Calculated properties

r2SCAN run on Au7Sn2 (space group R-3m) finished: net magnetic moment μ = 0.00 μB/atom
r2SCAN run on AsCo24Ir7Sc16 (space group C2/m) finished: net magnetic moment μ = 0.00 μB/atom
r2SCAN run on HfTa2N (space group P4/nmm), dilute Re solute finished: solution energy of Re = -0.90 eV, solution energy of Re at the solubility limit = 0.32 eV, Re-induced volume change per dopant atom = -4.4 Å³
r²SCAN, against HSE06's band edges run on SiP2O7 (silicon pyrophosphate) (space group P63/m), Cl interstitial finished: donor ionisation energy (EC − ED) = 6.60 eV, acceptor level position above Ev = 3.62 eV, ionisation energy of the defect's deepest level with respect to the closer band edge = 3.62 eV